Computed values

Calculations on Nb2TeSe3I4 in P-1 with r²SCAN+rVV10 yield an energy relative to competing phases of 19 meV per atom. Calculations on interstitial He in Ca2Ta4C5 in P-3m1 with r²SCAN (remark: in a cell of 33 atoms) yield a binding energy of a single interstitial He atom of -1.26 eV and an effective volume of one added helium atom of 6.0 Å³.